Calculated properties

Sr2CaPbTe4 [P2/m] / MACE-MPA-0 (machine-learned potential) / ΔE_f -1.40 eV/atom
LuCoIrGe2 [I-4m2], +1.5% biaxial strain in the (001) plane / DFT (LDA) / DOS within ~0.2 eV of E_F 0.590 states/eV per atom
LiCdInSe3 [No. 8] / MACE-MPA-0 (machine-learned potential) / average volume per atom 27.9 Å³ per atom
In3Ga2P4Sb [R3m], +1.6% biaxial strain in the (0001) plane, other dimensions held / DFT-r2SCAN / total energy per atom referenced to zero strain 5.981 meV atom⁻¹ / average in-plane stress (tensile positive) 2.290 GPa